Calculations on P2S3 (P21/c) (temperature: 300) with r2SCAN+rVV10 yield a κ$_{L}$,c(300 K) from DFT (r2SCAN) + phonon BTE of 9.11 W/mK. Calculations on Be7GeN6 (C222) (temperature: 300) with DFT-r2SCAN yield a κ$_{L}$,c(300 K) from DFT (r2SCAN) + phonon BTE of 31.66 W/mK. With r2SCAN+rVV10, we obtain for Bi$_{4}$SnSr$_{4}$ (P-43n, no. 218) (temperature: 300) a κ$_{L}$,c(300 K) from DFT (r2SCAN) + phonon BTE of 0.57 W/mK. Calculations on ZrIBr (Pnnm) (temperature: 300) with r2SCAN+rVV10 yield a κ$_{L}$,c(300 K) from DFT (r2SCAN) + phonon BTE of 12.98 W/mK.